monoclinic Ba2Cu2Cr2Te5S (space group Pm, monoclinic) by PBEsol → density of states within about 0.4 eV of the Fermi level 0.213 states/eV per atom, spin polarisation near the Fermi level 56.86 %, largest spin moment on one atom 3.025 μB
tetragonal Na2CdGeO4 (space group I-4, tetragonal) by HSE06 → calculated widest gap near the Fermi level 3.814 eV, calculated gap between filled and empty levels 3.814 eV